At the r2SCAN+rVV10 level, lanthanum-doped tetragonal ZrO2 (space group P42/nmc) with La on 12.5% of its cation sites and compensating vacancies on 3.12% of its O sites (clamped to the polar phase's (111) plane at -2% biaxial strain, in its own lowest orientation, one quasi-random Zr28La4O62 cell) (remark: not checked against measurements; the tetragonal cell is distorted, and is tetragonal only on average) shows a smallest of the three pseudocubic lattice parameters of 5.137 Å, a bpc (apc ≤ bpc ≤ cpc) of 5.151 Å and a longest edge of the pseudocubic cell of 5.234 Å.
At the RPBE//rev-vdW-DF2 level, CH3C(CH3)NH2 adsorbed on the Rh (111) facet (remark: the same calculation in rev-vdW-DF2 missed its lab check) shows an energy of formation from CH4(g), NH3(g) and H2(g) of 2.78 eV.